First-principles data

With r2SCAN on HSE06 geometries, we obtain for Co on Sn's site in rutile SnO2 (P42/mnm) (charge -1, spin 2, about D2h symmetry, nucleus: O with 3 Sn at 2.06 to 2.07 Å, 4.65 Å from the atom with the most spin, mean of 2 alike) (remark: in a test radical the isotropic part was over 25% off the all-electron value) a ¹⁷O isotropic hyperfine coupling constant of -2.15 MHz and an A_dip(¹⁷O) (A∥ = A_iso + 2A_dip) of -0.45 MHz. Calculations on C₂H₄NO₂⁻ binding to [Al(C₂H₄NO₂)₂(H₂O)₂]⁺ in water to give [Al(C₂H₄NO₂)₃] with release of 2 H₂O (ligand, in any protonation state: glycinate) with r2SCAN-D4/SMD//B3LYP-D4 with no outer waters (remark: the same calculation in ωB97M-V/SMD missed its lab check; the method's mean absolute error on like measurements is 10.1 log units) yield a log10 of the complex formation constant at 25 °C of 14.9. Calculations on an In atom (bonded to 6 O; to 7 O without the defect; 2.37 Å from the defect) at an O vacancy with one H 3.4 Å away (charge -1; as H on metal; the missing O was bonded to 3 In and 1 Zn; the metals nearest to the vacant site are Ga at 1.6 Å, In at 1.7 Å, In at 2.4 Å, Zn at 3.0 Å and In at 3.6 Å) in a-InGaZnO (In:Ga:Zn = 2:1:1) with r2SCAN (remark: such values missed their lab check, which had only other elements; a learned potential made the glass; metals trap two of the electrons, and in HSE06 such forms are almost never as stable as charge +1) yield a ¹¹⁵In C_Q of 175 MHz and an asymmetry parameter of the nuclear quadrupole interaction of 0.56. With r2SCAN, we obtain for GaP:Zn (F-43m, N_Zn = 7.7×10²⁰ cm⁻³, 3.12% of Ga sites) (neutral dopants on a regular lattice, r2SCAN cell of the dopant-free crystal, SOC off) (remark: not checked against measurements) a depth of E_F below the valence-band edge for rigid undoped-host bands with the same hole count of 0.216 eV and a rigid-band density of states at the Fermi level of the undoped host at the same hole concentration of 5.5e+21 per eV per cm³. With LAK on r2SCAN geometries, we obtain for rhombohedral (R3m) InGaZnO₄ in which 6.25% of the Zn is replaced by Tl ([Tl] = 7.7×10²⁰ cm⁻³) (ordered uncharged dopants in a crystal with separate gallium and zinc layers, r2SCAN-optimized lattice of the undoped material, spin-orbit effects ignored) (remark: the same calculation in HSE06 missed its lab check) a rigid-band blue shift of the absorption edge of the undoped host at the same electron density of 0.979 eV, an optical effective mass of the undoped host in the rigid-band approximation at the same electron concentration of 0.394 m0 and an unscreened Drude plasma frequency of the pure host with equivalent rigid-band electron doping of 1.64 eV. Calculations on pyridine adsorbed on fluorinated anatase TiO2(001), with 4.7 terminal F per nm² (coverage 0.78 × 10¹⁴ cm⁻², molecular state) with r2SCAN+rVV10 (remark: not checked against measurements; the real surface's reconstruction is left out) yield an adsorption energy, negative when adsorption is favourable of -1.46 eV. With HSE06, we obtain for Mn on Ga's site next to O on N's site in wurtzite GaN (P63mc) (charge +1, spin 2, about Cs symmetry, nucleus: Ga with 4 N at 1.94 to 1.98 Å, 3.24 Å from the atom with the most spin) a nuclear quadrupole coupling constant (NQCC) of gallium-69 of 8.73 MHz, a nuclear quadrupole coupling asymmetry η of 0.12, a ∫(ρ↑ − ρ↓) dV over the atom's Voronoi cell of 0.007 electrons, a local s-channel spin population (PAW-sphere projection) of 0.003 electrons and a local p-channel spin population (PAW-sphere projection) of 0.005 electrons. Calculations on W at the Hf position next to N at the O position in hafnium zirconium oxide (HfZrO₄) (#7) (polar orthorhombic phase, Hf and Zr in alternate (001) planes, charge 0, spin 1/2, on the O site with 2 Hf and 1 Zr at a mean 2.11 Å, about C1 symmetry, nucleus: O with 1 W at 2.01 Å, 1 Hf at 2.05 Å and 1 Zr at 2.19 Å, 2.01 Å from the atom with the most spin) with r2SCAN on HSE06 geometries (remark: in a test radical the isotropic part was over 25% off the all-electron value) yield a ¹⁷O isotropic hyperfine coupling constant of -2.90 MHz and an A_dip(¹⁷O) (A∥ = A_iso + 2A_dip) of -4.49 MHz.